Computed values

Calculations on TaZnGaGe (I-4m2) with DFT-HSE06 (remark: without LO-TO splitting) yield an ω_max(Γ) of 226 1/cm.
With PET-OMat-S (machine-learned potential), we obtain for AuCu7 (Fm-3m, No. 225) (remark: without LO-TO splitting) an ω_max(Γ) of 246 1/cm.
With DFT-PBEsol, we obtain for BaMgBiH (P3m1) (remark: without LO-TO splitting) an ω_max(Γ) of 977 1/cm.
Calculations on dihafnium silicide (I4/mcm, No. 140) (-1% axial strain in the [110] direction) with DFT-r2SCAN (remark: without LO-TO splitting) yield an ω_max(Γ) of 355 1/cm.
With DFT-r2SCAN, we obtain for MgCu2SiS4 (Pmn21, No. 31) (-3.6% biaxial strain in (010), no Poisson relaxation) (remark: without LO-TO splitting) an ω_max(Γ) of 558 1/cm.
With PET-MAD-S 1.6 (machine-learned potential), we obtain for Li4RaSb2 (R-3m, No. 166) (+0.5% equibiaxial strain in (0001)) (remark: without LO-TO splitting) an ω_max(Γ) of 352 1/cm.
With DFT-r2SCAN, we obtain for Ag3PdNi (P2/m, No. 10) (P = 16 GPa) (remark: doubtful; without LO-TO splitting) an ω_max(Γ) of 277 1/cm.
Calculations on TiB3N4 (Pm) with DFT-PBEsol (remark: without LO-TO splitting) yield an ω_max(Γ) of 1237 1/cm.